With r2SCAN meta-GGA, we obtain for an O atom (bonded to 2 In, 1 Ga and 1 Zn; 3.83 Å from the defect) at interstitial H (charge -1; as H on metal; nearest metals Zn at 1.6 Å, Zn at 1.7 Å, Zn at 2.9 Å, Zn at 3.1 Å and In at 3.3 Å) in amorphous InGaZnO4 of low density (5.53 g/cm³) (remark: such values missed their lab check; a learned potential made the glass; usually not the lowest form at this charge) a ¹⁷O QCC (C_Q) of 3.46 MHz and an EFG tensor asymmetry of 0.43.